Simulation summary

Calculations on the (110) surface of Ni3Te2Se4 [C2/m] (10.8 Å film) with LDA yield a density of states within about 0.2 eV of the Fermi level of 0.692 states/eV per atom.
With WC, we obtain for the (0001) surface plane of Ir3Rh [P6_3/mmc, No. 194] (11.0 Å thick film) a density of states within about 0.2 eV of the Fermi level of 1.377 states/eV per atom.
With r²SCAN, we obtain for the (11-20) surface plane of CaScCu2Ga2 [P-3m1, No. 164] (4.3 Å thick film) a density of states within about 0.2 eV of the Fermi level of 0.509 states/eV per atom.
With GGA-PBEsol, we obtain for the (110) surface plane of CoFe [Pm-3m, No. 221] (4.0 Å thick film) a density of states within about 0.2 eV of the Fermi level of 0.804 states/eV per atom, a spin polarisation near the Fermi level of -53.78 %, a largest spin moment on one atom of 2.796 μB, a magnetocrystalline anisotropy (positive for an easy axis) of 0.023 meV/atom, a magnetocrystalline anisotropy per area of the film (positive for an easy axis) of 0.133 mJ/m² and an orbital moment of the most magnetic element of 0.056 μB.
Calculations on the (100) surface plane of CuZrP2 [P4/nmm, No. 129] (5.3 Å thick film) with BLYP yield a density of states within about 0.2 eV of the Fermi level of 0.527 states/eV per atom.
With vdW-DF3-opt2, we obtain for a (11-20) film of CaAuAs (about 11 Å thick (on the ordered crystal's own axes), with Bi for the outermost As) a density of states within about 0.2 eV of the Fermi level of 0.294 states/eV per atom.
Calculations on a (100) thin film of Ti2MoAl3 (~8 Å thick, indexed on the ordered crystal's axes) with GGA-PBEsol yield a density of states within about 0.2 eV of the Fermi level of 0.614 states/eV per atom.
With r2SCAN+SOC, we obtain for the (11-20) surface plane of Sc3Sb2S [P-3m1, No. 164] (5.9 Å thick film) a density of states within about 0.2 eV of the Fermi level of 0.461 states/eV per atom.
With r2SCAN+D3(BJ)-ATM, we obtain for the (010) surface of Sr2Cu [C2/m] (8.6 Å film) a density of states within about 0.2 eV of the Fermi level of 0.910 states/eV per atom.
With r²SCAN, we obtain for the (001) surface plane of MgRh4Ge6 [I-42m, No. 121] (9.0 Å thick film) a density of states within about 0.2 eV of the Fermi level of 0.413 states/eV per atom.
Calculations on the (101) surface plane of ThCr2Si2-type BaRu2As2 (7.8 Å thick film) with GGA-PBEsol yield a density of states within about 0.2 eV of the Fermi level of 0.984 states/eV per atom.
Calculations on the (010) surface of Zr2S3 [C2/m] (16.1 Å film) with r²SCAN yield a density of states within about 0.2 eV of the Fermi level of 0.412 states/eV per atom.
With rVV10, we obtain for a two-dimensional structure of Ta2Pt3S2Se8 [C2/m, No. 12] (1-layer) a density of states within about 0.2 eV of the Fermi level of 0.267 states/eV per atom.
With MS-PBEl, we obtain for the (100) surface of RhPd2Cu5 [I4/mmm] (9.5 Å film) a density of states within about 0.2 eV of the Fermi level of 0.928 states/eV per atom.
With r²SCAN, we obtain for the (100) surface plane of TiW4 [I4/m, No. 87] (10.6 Å thick film) a density of states within about 0.2 eV of the Fermi level of 0.699 states/eV per atom.
With HISS, we obtain for the (10-10) surface plane of Nb4V2C3 [P31m, No. 157] (18.2 Å thick film) a density of states within about 0.2 eV of the Fermi level of 0.337 states/eV per atom.